n-decane (C10H22) by r2SCAN+rVV10 → dNN(C–H) 1.09 Å
Sc6RuCu5 (Cmmm) by r²SCAN → average QTAIM atomic volume of Sc 11.3 Å³, average QTAIM atomic volume of Ru 26.2 Å³, average QTAIM atomic volume of Cu 21.7 Å³
Cs2CePd3F12 (R-3m) by r²SCAN → valence-band separation Ev1 − Ev2 0.00 eV
SrAlGe3 (I4mm) by r²SCAN → wavelength of the reflectance dip 630 nm, dip reflectance 47 %
Ba3PaTi2O9 (P-3m1) by r²SCAN → resistivity × MFP, worst axis 233 ×10⁻¹⁶ Ω m², current spin polarization 100 %
Sr2NiRhO6 (P21/c) by r2SCAN+U → K/μ 2.51, longitudinal acoustic velocity 6.13 km s⁻¹, vt 3.13 km s⁻¹, average elastic wave velocity vm 3.50 km s⁻¹, θ_Debye 455 K, minimum lattice thermal conductivity 1.3 W/m·K
Sc4AgAl3 (I4/mmm) by r²SCAN → interband ε2 at 3 eV 12, interband ε2 at 5 eV 7.2
Ag7TeSe3 (Cm) by r²SCAN → Ag 4d orbital occupancy per atom 9.8, occupied Ag 4d band centre relative to EF -3.87 eV, Te 5s orbital occupancy per atom 1.8, occupied Te 5s band centre relative to EF -11.39 eV, Te 5p orbital occupancy per atom 4.7, occupied Te 5p band centre relative to EF -2.69 eV
RbBe4P3 (P4/mmm) by r2SCAN shifted to the HSE06 gap → long-wavelength limit of the optical refractive index n∞ 2.75, clamped-ion dielectric permittivity ε(∞) 7.59, RI at 589 nm 2.89, Δn (long-wavelength limit) 0.118, birefringence at 589 nm 0.020, direct optical absorption onset E_onset at 1 μm⁻¹ 1.62 eV
BiHfTe (R-3m) by r2SCAN+rVV10 → dNN(Hf–Te) 2.83 Å, dNN(Bi–Hf) 3.07 Å
Ga4SnO7 (Pmn21) by r²SCAN → non-SOC r2SCAN band gap 3.13 eV
CoRh2 (P-3m1) by r²SCAN → average QTAIM atomic volume of Co 10.7 Å³, average QTAIM atomic volume of Rh 14.2 Å³